CHCHCHCCHCH* + O* → CHCHCCHCHC* + OH* step on the (100) surface of Rh / harmonic transition-state theory on r2SCAN+rVV10//rev-vdW-DF2 (remark: the same calculation in rev-vdW-DF2 missed its lab check on barriers) / 200 °C forward rate constant per site at unit coverages, log10(k/s⁻¹) 5.7 / 300 °C forward rate constant per site at unit coverages, log10(k/s⁻¹) 6.9 / 400 °C forward rate constant per site at unit coverages, log10(k/s⁻¹) 7.7 / log10 of the reverse rate constant in s⁻¹ at 300 °C, per site at unit coverages 5.3
the reaction O2* → 2 O* on Ru(10-15) precovered with 1.2 dmbd per nm², 1.69 nm² cell, dmbd: 2,3-dimethylbutadiene / harmonic transition-state theory on RPBE//rev-vdW-DF2 (remark: an adsorbed state may be short-lived; it may split as it lands) / log10 k_f(200 °C) in s⁻¹ 13.0 / log10 k_f(300 °C) in s⁻¹ 13.0 / log10 k_f(400 °C) in s⁻¹ 13.0